DFT (r2SCAN) gives tetragonal AlRbF4 (P4/mmm, No. 123) a V_zz(Rb) of 1.17 ×10²¹ V/m², an EFG asymmetry (Rb) of 0.00, an absolute value of eQV_zz/h at the rubidium nucleus of 3.76 MHz, a highest nuclear quadrupole resonance frequency of rubidium of 1.88 MHz, a V_zz(Al) of -2.65 ×10²¹ V/m² and an EFG asymmetry (Al) of 0.00.